At the rev-vdW-DF2 level, the band of the O-H stretch of hydrogen-bonded OH bonded to two Hf (the lower in wavenumber of 2 such; one mode per cell) at the reacting site after the step O-H* + Si(nPr)Cl3 → O-Si(nPr)Cl2* + HCl on hydroxylated monoclinic HfO2(-111) with terminal and bridging OH densities of 2.3 and 2.3 nm⁻² respectively (1.3 nm² cell) (remark: such values missed their lab check in r2SCAN+rVV10; the product may have lower forms) shows a harmonic frequency of 3085 1/cm.

According to rev-vdW-DF2, the band of the Si-O stretch of OH bonded to Si (mixed with the motion of the slab's own bonds; 2 modes per cell) at the reacting site after the step O-H* + SiH2I2 → O-SiH2I* + HI on α-cristobalite SiO2(101) slab bearing 4.9 single silanols (≡Si-OH) per square nanometer of surface (1.6 nm² cell) (remark: such values missed their lab check in r2SCAN+rVV10; the product may have lower forms) has an intensity-weighted mean harmonic frequency of 922 1/cm.

At the PBEsol at r2SCAN's lattice level, a complex of a C self-interstitial and a substitutional Ge dopant in cubic diamond (C) (charge -2, Cs symmetry, local vibrational mode: the highest of 5 found about its light atoms, mainly a stretch of C-C) (remark: the defect has a further local mode, which wasn't calculated) shows a harmonic vibrational frequency of 1828 1/cm.

At the PBEsol level, the band of the antisymmetric Si-N stretch of N bonded to two C and Si (mixed with the symmetric N-C stretch of CH3 bonded to N; one mode per cell) at the reacting site after the step N-H* + SiMe2(NMe2)2 → N-SiMe(NMe2)2* + CH4 on β-Si3N4(0001) functionalized with NH2 at 6.0/nm² and NH at 6.0/nm² (1.5 nm² cell) (remark: such values missed their lab check in r2SCAN+rVV10; the product may have lower forms) shows a harmonic frequency of 651 1/cm.